At the PBEsol + Boltzmann transport with a constant relaxation time level, orthorhombic ZrPdSi (Pnma) (r2SCAN structure, axes b < a < c) (remark: the same calculation in r2SCAN missed its lab check on Hall coefficients for a constant mean free path) shows an ordinary RH at 295 K (H ∥ a, low-field limit, negative if electron-like) of -187 ×10⁻¹⁰ m³/C, an ordinary Hall coefficient R0 at 295 K in a weak field parallel to b (negative for electron-like carriers) of 56.4 ×10⁻¹⁰ m³/C, a low-field ordinary RH (295 K, H ∥ c) of 13.4 ×10⁻¹⁰ m³/C and a 295 K ordinary Hall coeff. (low field, avg. over directions, − for electrons, + for holes) of -39.0 ×10⁻¹⁰ m³/C. At the r²SCAN level, cubic Li2AuGe (F-43m) (r2SCAN structure) shows an average Fermi velocity of 10.5 ×10⁵ m/s. According to HSE06 on r2SCAN geometries, Bi substituting for Si at the (110) antiphase boundary in cubic SiC (F-43m) (after sliding sideways from the ideal structure, charge +1) (remark: not checked against measurements; the reference site may not be converged) has a ΔE_seg (site adjacent to the fault plane, nearest position, negative = segregation favored) of -0.749 eV. According to transition-state theory on rev-vdW-DF2//r2SCAN+rVV10, tetrakis(tert-butoxo)hafnium adsorbed on amorphous Si3N4 with surface densities of 4.3 NH2 and 4.3 NH per nm² (2.33 nm² cell, gas at 10 Pa) (remark: not checked against measurements; one patch of a glass that a learned potential made; the slab has a lower form) has a log10 of the equilibrium fractional coverage of the molecular (non-dissociated) precursor state at 250 °C, ignoring its reactions of -10.1. According to HSE06, the point defect B_As in cubic In3AlAs4 (P-43m) (an ordered alloy) (remark: a further charge may be stable) has a most positive stable charge state of 0.00 e and a minimum stable charge state of -2 e. According to rev-vdW-DF2//r2SCAN+rVV10, the reaction CaCl* + F* + SiCl4(g) → CaCl2* + SiFCl3(g) at a top Ca atom (originally bonded to 7 F) on CaF2(111) slab (1.52 nm² cell) (remark: not checked against measurements) has a reaction energy ΔE for taking up the ligand of -0.51 eV. At the PBE0-D3(BJ)//ωB97X-D3(BJ) level, the gas-phase insertion reaction of SiCl2 with WCl5 giving W(SiCl3)Cl4 (remark: the same calculation in ωB97M-V missed its lab check on transition metals' reaction enthalpies; strong spin-orbit coupling is left out) shows a ΔH of reaction at 298 K of -167.7 kJ mol⁻¹. At the DD-r2SCAN + one-dimensional multiphonon theory with HSE06 coupling level, the point defect Re_Hf in monoclinic HfO2 (P21/c) (net spin 3 μB at charge 0 and 2 μB at charge -1) (remark: such values missed their lab check badly, and real capture can be far faster) shows a σn (direct multiphonon, 300 K, q = 0) of 5.4e-16 cm². According to RPBE, interstitial V in CoSi2 (Fm-3m) (remark: not checked against measurements) has a ΔEf relative to the most stable V site (Co-rich limit set by E_f = 0 for a native defect) of 0.00 eV, a ΔEf relative to the most stable V site (Si-rich limit set by E_f = 0 for a native defect) of 0.00 eV and a defect formation energy relative to the lowest-energy V site, with chemical potentials halfway between their extremes of 0.00 eV. According to RPBE//rev-vdW-DF2, CHC adlayer on the Mo(110) surface (1.12 nm² cell) has an E_form per adsorbate (mean, 6.2 nm⁻², reference states CH4(g), H2(g)) of 2.11 eV and an E_form per adsorbate (mean, 7.1 nm⁻², reference states CH4(g), H2(g)) of 2.23 eV. At the transition-state theory with Eckart tunneling on ωB97M-V//ωB97X-D3(BJ) level, the gas-phase silylation CoCp2 + SiH4 → Co(SiH3)Cp + CpH (remark: not checked against measurements; part of the path wasn't followed, so the barrier may be higher; needs a change of spin, so may be far slower) shows a log10 of the reaction probability per collision (100 °C, doublet path, high-pressure limit) of -23.0, a log10 of the reaction probability per collision (200 °C, doublet path, high-pressure limit) of -18.9, a log10 of the reaction probability per collision (300 °C, doublet path, high-pressure limit) of -16.2 and a log10 of the reaction probability per collision (400 °C, doublet path, high-pressure limit) of -14.3. According to HSE06 (relaxed in HSE06), substitutional N at the O site in low-density amorphous InGaZnO4 (ρ = 5.53 g/cm³) (at an O site originally bonded to In at 2.13 Å, In at 2.16 Å, In at 2.22 Å, In at 2.34 Å) (remark: a learned potential made the glass; not checked against measurements, and a related check on crystals missed; one site in one model) has a (+1/0) defect level below the bottom of the conduction band of 0.92 eV, a (0/-1) defect level below the bottom of the conduction band of 1.02 eV, a (+1/-1) defect level above the top of the valence band of 1.45 eV, a (+1/0) defect level above the top of the valence band of 1.49 eV and a (0/-1) defect level above the top of the valence band of 1.40 eV. At the RPBE on r2SCAN geometries level, the recoil ejection of CH3 from the surface of α-cristobalite SiO2(101) with 4.9 OCH3 per nm² (kick along the outward normal to the group CH3 as a whole, which has 1 C-O bond to the surface and whose C lies 1.02 Å below the highest atom, 1.63 nm² cell at 0 K) (remark: not checked against measurements) shows an energy cost of removing a neutral CH3 group with both fragment and surface held rigid of 4.36 eV. At the ωB97M-V//r2SCAN+rVV10 level, the reaction O-H* + SiH2I2 → O-SiH2I* + HI (first ligand exchange) on hydroxylated α-Al2O3(0001) surface (15.3 bridging OH nm⁻²) (1.37 nm² cell) (remark: not checked against measurements) shows an adsorption energy before reaction (negative if bound) of -0.73 eV, a ΔE_rxn from the separated reactants to the separated products of -0.42 eV and a reaction energy at the most stable site found, from separated reactants to separated products of -0.64 eV. According to B3LYP-D4/C-PCM, the breaking of the Y-O bond by aqueous F⁻ in yttrium silicate modeled as the cluster Y(OH)2(H2O)-OSi(OH)3 (3 further explicit waters, etchant at 1 mol/L, a path on which the metal first binds the new group) (remark: this method missed its lab check; rough, as its top isn't a saddle; the metal has fewer neighbors than in many solids, so may react far more easily than its film; the metal may hold too few waters; ωB97M-V's barriers on metals are below measured ones; forms with a further bridge, which can be much lower, were left out) has a ΔG(lower → upper point) at T = 25 °C using the barrier-determining pair from ωB97M-V of 24.0 kJ mol⁻¹. According to r2SCAN+rVV10 on rescaled rev-vdW-DF2 geometries, Al_Mo defect 2.4 Å beneath the Si-terminated hexagonal MoSi2(10-11) surface (remark: the same calculation in rev-vdW-DF2 missed its lab check on pure metals) has a formation energy of substitutional Al on the Mo site (referenced to the elemental solids) of 2.56 eV and a ΔE_seg (this site minus the equivalent site at 4.6 Å depth) of -0.54 eV.